Computed values

Task: estimate the SevenNet-l3i5 (machine-learned potential) result for SnGe3 [R3m] (-0.5% biaxial strain in the (0001) plane).
Answer: volume 26.2 Å³ per atom